Simulation summary

At the PBE0-D3(BJ) level, the gas-phase reaction TiCl3(O2CH) → TiHCl3 + CO2 shows a magnitude of the imaginary frequency at the transition state of 313 cm^-1, a d(C-H) of the breaking bond in the transition state of 1.782 Å, a d(Ti-O) of the breaking bond in the transition state of 2.181 Å and a R$_{TS}$(Ti-H) for bond formation of 1.723 Å.
According to rev-vdW-DF2, an adlayer of CH3O on Si-terminated NbSi2(10-12) (1.53 nm² cell) (remark: not checked against measurements) has a ΔE$_f$ per adsorbate at θ = 0.7 nm⁻² (ref. CH$_4$(g), H$_2$O(g), H$_2$(g)) of -0.29 eV, a ΔE$_f$ per adsorbate at θ = 2.6 nm⁻² (ref. CH$_4$(g), H$_2$O(g), H$_2$(g)) of -0.19 eV and a ΔE$_f$ per adsorbate at θ = 3.9 nm⁻² (ref. CH$_4$(g), H$_2$O(g), H$_2$(g)) of -0.12 eV.
At the DFT-r2SCAN level, an H atom (neighbours In at 1.87 Å (which has 5 O), In at 2.08 Å (5 O), In at 2.36 Å (5 O); nearest O at 2.61 and 2.65 Å) at an O vacancy holding two H (charge 0; as two H on metals; the missing O was bonded to 3 In; nearest metals In at 2.0 Å, In at 2.4 Å, In at 2.5 Å, In at 2.6 Å and In at 3.1 Å) in amorphous In-Ga-Zn oxide (In:Ga:Zn = 5:1:6) (remark: such values missed their lab check, which had only other elements; a learned potential made the glass; includes a lasting rearrangement of the glass) shows a ²H quadrupole coupling constant C_Q of 0.053 MHz and an electric field gradient asymmetry parameter of 0.34.
At the binary-encounter-Bethe (BEB) theory on Hartree-Fock orbitals with an ωB97M-V threshold level, gaseous ScCl3(SMe2) (name: trichloro(dimethyl sulfide)scandium) (remark: not checked against measurements; Hartree-Fock's electronic state may differ from DFT's) shows a σ$_{max}$ (total electron-impact ionization) of 20.9 Å² and an electron kinetic energy at the ionisation cross-section peak (E$_{peak}$) of 72 eV.
According to PBE0-D3(BJ), the gas-phase reaction GaH2(NCO) → GaH2 + NCO (remark: not checked against measurements) has a bond dissociation enthalpy, ΔH_298 of 437.2 kJ/mol and a ΔS(298 K, 1 bar) for the reaction of 146 J/(mol K).
According to HSE06-D3(BJ), the band of the antisymmetric Si-C stretch of CH3 bonded to Si (mixed with the rock of CH3 bonded to Si; 2 modes per cell) at the reacting site after the step O-H* + SiMe3Cl → O-SiMe3* + HCl on hydroxylated α-Al$_2$O$_3$(0001) (15.3 bridging OH/nm²) (slab model with a cell area of 1.4 nm²) (remark: not checked against measurements; the product may have lower forms) has an IR intensity per cell from the dynamic dipole normal to the surface of 0.5 km/mol.
According to r2SCAN+rVV10, rock-salt AlN doped with 4.17 at.% B (cation basis) (relaxed lattice parameters and positions (zero stress), one Al$_{46}$B$_2$N$_{48}$ SQS, no configurational averaging) (remark: the same calculation in HSE06 missed its lab check) has a theoretical band gap E$_g$ (counting any defect levels) of 4.09 eV.
According to scalar-relativistic MP2, an isolated Ti⁰–Zn⁰ atom pair (most stable electronic state found, E = 0 for the dissociated atoms) (remark: not checked against measurements) has a V(r = 0.5 Å) of 1151.6 eV, a V(r = 0.6 Å) of 605.2 eV, a V(r = 0.7 Å) of 345.8 eV, a V(r = 0.8 Å) of 211.3 eV, a V(r = 0.9 Å) of 133.9 eV and a V(r = 1 Å) of 85.76 eV.